Calculated properties

Compound  Space group  Case  Theory  min. optical phonon freq. at Γ (imag. as negative) [cm⁻¹]
RuRhAl2  Fm-3m  on the lattice of RuCoAl2  MACE-MPA-0 (machine-learned potential)  244.0
wurtzite HgTe  -  (11-20) in-plane biaxial strain of -1.2%  PBE  18.57
Ga4As  P-43m  -  rev-vdW-DF2  -53.42
Mn3Fe3Sn2  P-6m2, hexagonal  -  SevenNet-l3i5 (machine-learned potential)  78.53
GaP  R-3m  -  PBE  69.60
Sc5GaN6  P2/m  -  PET-MAD-S 1.6 (machine-learned potential)  79.34
L12 PdAu3  Pm-3m  -  PET-OMat-S (machine-learned potential)  85.99
PbZn2PBi  P4mm, tetragonal  -  PET-OMAD-S (machine-learned potential)  24.88